ZrHfO<sub>4</sub> [Pc], N atom occupying an O lattice site paired with a Sr atom occupying a Hf lattice site, polar orthorhombic phase, Hf and Zr in alternate (001) planes, charge +2, at a 3-fold site of O, C1 symmetry, atom: the defect's N, with 2 O, 1 Zr, 1 Sr and 1 Hf as neighbours / DFT (r2SCAN) / highest single-atom vibrational wavenumber with all other atoms frozen: 923 1/cm / Einstein-oscillator wavenumber ν̃_E for one atom vibrating along its second-stiffest axis in an otherwise rigid lattice: 806 1/cm / single-atom vibrational frequency in the softest direction with all other atoms frozen: 358 1/cm
diamond (C), N substitutional paired with a N substitutional, charge 0, D3d symmetry, atom: the other of the defect's two N, with 3 C as neighbours / DFT (r2SCAN) / highest single-atom vibrational wavenumber with all other atoms frozen: 1009 1/cm / Einstein-oscillator wavenumber ν̃_E for one atom vibrating along its second-stiffest axis in an otherwise rigid lattice: 997 1/cm / single-atom vibrational frequency in the softest direction with all other atoms frozen: 760 1/cm